Sc2TaNbO8 (Pmmm), 1 + 1 superlattice by HSE06 => theoretical band gap 3.6 eV
BrClNi, two-dimensional crystal, bilayer, one layer rotated by 180°, Cl directly above Cl by MACE-MPA-0+D3(BJ) (machine-learned potential) => binding energy of the two layers 0.230 J/m²
CoFeNi (Pmm2), SL with (m, n) = (1, 1) by r2SCAN => volume 11 Å³/atom
Al2BiIn2P2Sb (Pm), SL with (m, n) = (3, 3) by r2SCAN => density of states within about 0.4 eV of the Fermi level 0.122 states/eV per atom
BiLi2S4Sb (Pmma), SL with (m, n) = (2, 2) by PBE => volume 21 Å³/atom
Ge2S5Sb2, two-dimensional crystal, bilayer, 180° twist, S above subsurface S by r2SCAN+rVV10 => ionization potential 5.4 eV
BiPdPtSn (P3m1), SL with (m, n) = (3, 3) by PET-OMAD-S (machine-learned potential) => volume 21 Å³/atom
Ge2SSeSn2Te2 (Pm), SL with (m, n) = (2, 2) by LDA => volume 26 Å³/atom
HfS8Ta2Zr (P2/m) by PBE+D3(BJ) => density of states within about 0.4 eV of the Fermi level 0.346 states/eV per atom
NbSe2, two-dimensional crystal, 2L, θ = 180°, Se-over-hollow registry by PBE+D3(BJ) => lattice constant a 3.421 Å, mean distance to the nearest neighbour 2.592 Å, height between the outermost atoms 9.505 Å, spacing of the two layers' centres 6.129 Å
Al2GaGeNi4 (P4/mmm), SL with (m, n) = (2, 2) by PBE => density 7.270 g/cm³, mean distance to the nearest neighbour 2.507 Å, lattice constant a 4.067 Å, lattice constant c 11.90 Å, mean distance from Ga to its 8 nearest neighbours 2.524 Å, mean distance from Ge to its 8 nearest neighbours 2.516 Å
BiSbSe3, sheet, two layers, turned 180°, Se over Bi by HSE06 (remark: doubtful) => ionization potential 5.7 eV
HfKLaO6Ti (Pmm2), SL with (m, n) = (2, 2) by SevenNet-0+D3(BJ) (machine-learned potential) => formation energy -3.3 eV/atom
CoNiAg2Cu4 (P4/nmm), 2 + 2 superlattice by SevenNet-0 (machine-learned potential) => shear modulus (Hill average) 26.96 GPa, Young's modulus (Hill average) 75.41 GPa
MoTe2, sheet, two layers, turned 180°, Te over Mo by rev-vdW-DF2 => lattice constant a 3.546 Å, mean distance to the nearest neighbour 2.737 Å, height between the outermost atoms 10.70 Å, spacing of the two layers' centres 7.064 Å
Se2W, two-dimensional crystal by HSE06@PBE (remark: doubtful: the step to a band edge, which was taken from another method's bands, may not hold here) => electron affinity 3.1 eV